r²SCAN gives a nearest-neighbor Sn<sub>In</sub>–O<sub>i</sub> pair in IGZO (space group P2/m) (row-ordered Ga/Zn, charge state +1, at the In site coordinated by 6 O (2.15–2.21 Å) and the O site coordinated by 1 Ga (1.94 Å) and 3 In (2.21–2.23 Å)) a Bader charge of O (one atom 2.8 Å from the defect's centre) of -1.29 e, a Bader charge of Ga (one atom 2.8 Å from the defect's centre) of 1.95 e, a Bader charge of In (one atom 2.9 Å from the defect's centre) of 1.95 e, a Bader charge of O (mean over 2 atoms 3.2 Å from the defect's centre) of -1.27 e, a Bader charge of O (one atom 3.5 Å from the defect's centre) of -1.30 e and a Bader charge of O (mean over 2 atoms 3.7 Å from the defect's centre) of -1.29 e.

r²SCAN on r²SCAN+rVV10 geometries gives a surface O atom (bonded to Si; accepting an H bond from N, accepting an H bond from O; 0.4 Å below the adsorbate-free surface's top heavy atom) beside reacted Zr(NEtMe)4 (turned into C12H34N4Zr (with H2 from the slab, on O)) on amorphous SiO2 with 4.1 OH per nm² (coverage 0.69 per nm²) (remark: one small patch, and a learned potential made the glass; the surface is metastable, as it has a lower form; other products may be lower) a Bader charge of O (ground state) of -1.53 e and a Bader charge of O (with the core hole, counting its charge) of -0.85 e.

r²SCAN predicts that the point defect C<sub>i</sub> in alpha-alumina (space group R-3c) (net charge +2 e) (remark: metastable, as the same atoms form a lower defect) has a Bader charge of O (one atom 3.9 Å from the defect's centre) of -1.67 e and a Bader charge of O (one atom 4.1 Å from the defect's centre) of -1.67 e.

r²SCAN on r²SCAN+rVV10 geometries predicts that a surface O atom (bonded to H and 2 Hf; donating an H bond to O; 0.7 Å below the surface's top heavy atom; one of 4 alike) of HfO<sub>2</sub>(001) (monoclinic, hydroxylated, bridging OH at 7.6 nm⁻²) has a Bader charge of O (ground state) of -1.36 e and a Bader charge of O (with the core hole, counting its charge) of -0.83 e.

r²SCAN predicts that Si on Zr's site next to interstitial H in monoclinic ZrO2 (space group P21/c) (charge +1, atom: O with 1 H at 0.99 Å, 3 Zr at 2.19 to 2.32 Å and 1 O at 2.68 Å, 1.0 Å from the defect) has a Bader charge of O (ground state) of -1.40 e and a change in the Bader charge of O (from the perfect crystal) of -0.04 e.